Calculated properties

Calculations on Sc:HfO2 in the antipolar Pbca phase, 6.25 cation% Sc, with compensating V_O on 1.56% of O sites (epitaxial constraint: polar phase (001), biaxial strain +2%, orientation of lowest energy for this phase, 1 SQS, Hf30Sc2O63) with HSE06 on r2SCAN+rVV10 geometries (remark: not checked against measurements) yield a calculated band gap (counting any defect levels) of 5.20 eV.
Calculations on an antiparallel bilayer of CdI2-type ZnBr2 in AbC AcB stacking (sites lettered from the bottom, anions in capitals) with HSE06 on r2SCAN+rVV10 geometries (remark: not checked against measurements) yield a calculated band gap of 4.70 eV.
With HSE06 on r2SCAN+rVV10 geometries, we obtain for magnesium- and hafnium-codoped wurtzite AlN, with 16.7% and 16.7% of cation sites occupied, respectively ((0001)-oriented film at +1% biaxial strain, single Al32Mg8Hf8N48 special quasirandom structure, lowest unconstrained polarization-switching path found for 48 formula units) a calculated band gap (at the transition state) of 3.24 eV.
With r2SCAN meta-GGA, we obtain for (Sc, Mo):HfO2, antipolar orthorhombic Pbca, Sc/(all cations) = 6.25%, Mo/(all cations) = 3.12% (zero external stress, random alloy modelled by one Hf29Sc2MoO64 SQS) (remark: not checked against measurements) a calculated band gap (counting any defect levels) of 2.16 eV.
With DFT-LDA, we obtain for antipolar orthorhombic (Pbca) HfO2 with Y on 6.25% of the cation sites and W on 3.12% of the cation sites (stress-free, one quasi-random Hf29Y2WO64 cell) (remark: not checked against measurements) a calculated band gap (counting any defect levels) of 2.58 eV.
With HSE06 on r2SCAN+rVV10 geometries, we obtain for rock salt GaN with Li on 8.33% of the cation sites and Ta on 8.33% of the cation sites (stress-free, one quasi-random Ga40Li4Ta4N48 cell) (remark: this method missed its lab check) a calculated band gap (counting any defect levels) of 2.77 eV.
With optB86b-vdW, we obtain for the AbbA BcA-stacked SnSSe/GaSe heterobilayer with SnSSe on top (S-Sn-Se from the bottom) (stacking written from the bottom layer up, anion sites capitalized, lattice mismatch fully accommodated by strain) (remark: not checked against measurements) a calculated band gap of 0.45 eV.
With r2SCAN meta-GGA, we obtain for Y-doped polar orthorhombic ZrO2 (Pca2₁) with Y on 12.5% of cation sites and charge-compensating vacancies on 3.12% of O sites (film orientation (001), +2% biaxial strain, Zr28Y4O62 simulation cell, one quasi-random structure) (remark: not checked against measurements; a more distorted form of the stress-free polar phase is lower) a calculated band gap (counting any defect levels) of 3.90 eV.